Calculated properties

ordered Sr0.5Ca0.5RuO3 (space group #123), constrained to the SrCaSn2O6 lattice by mTASK → spectral reflectance at 589 nm 14.69 %, refractive index n (λ = 589 nm) 1.152, Im(ñ) at 589 nm 0.878, refractive index n (λ = 193 nm) 1.675, Im(ñ) at 193 nm 1.000